Calculated properties

Within HSEsol, trigonal MnNi3Ga2 in P-3m1, no. 164 (+1.5% isotropic strain within the (0001) plane) (remark: doubtful) is found to have an atomic volume of 12.2 Å³ per atom.